Computed values

We ran rev-vdW-DF2 on the reaction MoO2Br2(g) + 5/2 SiH4(g) → MoSi2(s) + 1/2 SiBr4(g) + 3 H2(g) + 2 H2O(g) (remark: this method missed its lab check, putting depositions too far uphill) and found that its electronic reaction energy is -2.68 eV, its reaction free energy with each gas at 1 bar (200 °C) is -3.32 eV, its reaction free energy with each gas at 1 bar (300 °C) is -3.50 eV and its reaction free energy with each gas at 1 bar (400 °C) is -3.69 eV.